Computed values

With TASK, we obtain for a-HfO2/a-Al2O3 interface with a nearby oxygen vacancy (a-HfO2 side of interface 1, d = 5.5 Å) (remark: one site in one model; shallow levels aren't counted; a lower structure may be missing) a q(EF = E_VBM), a-HfO2 of 2 e and a stable charge state at the CBM of amorphous HfO2 of 0.00 e.